elemental silicon, zinc-chromium pair (Zn_Si–Cr_i), charge 0, spin 2, about Cs symmetry, nucleus: Cr with 1 Zn at 2.45 Å and 9 Si at 2.54 to 2.84 Å, part of the defect and with the most spin
functional: PBEsol on HSE06 geometries
remark: transition-metal guests' couplings missed their lab check; the orbital term is left out, and may be large
isotropic ⁵³Cr hyperfine coupling constant: 11.5 MHz
b(⁵³Cr) (hyperfine convention A∥ = a_iso + 2b): -2.10 MHz